Calculated properties

We ran r2SCAN meta-GGA on YLu5Ru4Ni2 (I4/mmm) (at 3 GPa) and found that its volume is 17.8 Å³ per atom.

When BaPt$_{2}$P (I4$_{1}$/amd, No. 141) is calculated with DFT (PBEsol), the volume is 25.7 Å³ per atom.

When 2H-TaTe$_{2}$ is calculated with rVV10, the ΔH$_{f}$ is -0.24 eV per atom.

We ran SevenNet-0 (machine-learned potential) on HgMn2Zn2STe4 (P1) and found that its frequency of the lowest Γ-point optical mode (negative values denote imaginary frequencies) is 27.13 1/cm.

When SrHfSb$_{2}$O$_{8}$ (P-3, No. 147) (lattice fixed to that of SrHfP$_{2}$O$_{8}$) is calculated with DFT (PBEsol) (remark: doubtful), the harmonic mean of the directional hole effective masses is 2.005 mₑ.

We ran HSE06+D3 on Ge$_{2}$H$_{6}$O$_{2}$S (Cmcm, No. 63) (under uniaxial strain of -1.5% in the [010] direction) and found that its computed bandgap is 4.22 eV.

When SrSnS$_{2}$ (R-3m, No. 166) is calculated with DFT (PBEsol), the computed smallest direct gap is 1.183 eV.

When Co6AgCu (C2/m) is calculated with HSE06 hybrid DFT (remark: doubtful: the cell isn't fully relaxed), the magnetization M is 1.50 Bohr magnetons per atom.